First-principles data

scalar-relativistic ωB97M-V predicts that an isolated pair of neutral Sr and La atoms (lowest electronic state found, relative to the separate atoms) (remark: not checked against measurements) has a two-body interaction energy at 0.35 Å separation of 8261.1 eV, a two-body interaction energy at 0.4 Å separation of 5650.2 eV, a two-body interaction energy at 0.45 Å separation of 4040.5 eV, a two-body interaction energy at 0.5 Å separation of 2994.8 eV, a two-body interaction energy at 0.6 Å separation of 1729.2 eV and a two-body interaction energy at 0.7 Å separation of 1013.8 eV. scalar-relativistic LDA gives an isolated pair of neutral Zr and Cs atoms (lowest electronic state found, relative to the separate atoms) (remark: not checked against measurements) a two-body interaction energy at 0.35 Å separation of 8423.8 eV, a two-body interaction energy at 0.4 Å separation of 5780.0 eV, a two-body interaction energy at 0.45 Å separation of 4150.6 eV, a two-body interaction energy at 0.5 Å separation of 3086.7 eV, a two-body interaction energy at 0.6 Å separation of 1778.7 eV and a two-body interaction energy at 0.7 Å separation of 1037.8 eV. scalar-relativistic ωB97M-V predicts that a pair of neutral Ca and Sr atoms in vacuum (lowest potential curve found, separated-atom asymptote set to zero) (remark: not checked against measurements) has a two-body interaction energy at 0.25 Å separation of 8219.2 eV, a two-body interaction energy at 0.3 Å separation of 5397.3 eV, a two-body interaction energy at 0.35 Å separation of 3762.9 eV, a two-body interaction energy at 0.4 Å separation of 2637.8 eV, a two-body interaction energy at 0.45 Å separation of 1867.6 eV and a two-body interaction energy at 0.5 Å separation of 1365.4 eV. scalar-relativistic CCSD(T) gives a pair of neutral Mo and Re atoms in vacuum (lowest potential curve found, separated-atom asymptote set to zero) (remark: not checked against measurements; lacks spin-orbit coupling, which matters here) a two-body interaction energy at 1.1 Å separation of 130.9 eV, a two-body interaction energy at 1.2 Å separation of 76.90 eV, a two-body interaction energy at 1.3 Å separation of 43.84 eV, a two-body interaction energy at 1.4 Å separation of 23.56 eV, a two-body interaction energy at 1.5 Å separation of 11.31 eV and a two-body interaction energy at 1.6 Å separation of 4.078 eV.